Computed values

compound  symmetry  system  functional  remark  energy of formation [eV per atom]
rhombohedral ZnCdTi2O6  R3, no. 146  superlattice with a 1 + 1 repeat  PBEsol  -  -2.35
monoclinic Cu3Ag3Sn2  P21/m, no. 11  superlattice with a 2 + 2 repeat  HSE06  doubtful: it includes the strain energy of another functional's geometry  0.00
tetragonal Sr4CuAuBi2  P4/mmm, no. 123  superlattice with a 1 + 1 repeat  PET-MAD-S 1.6+D3(BJ) (machine-learned potential)  -  -0.76
tetragonal CrPt  P4/mmm, no. 123  -  TM  -  -0.11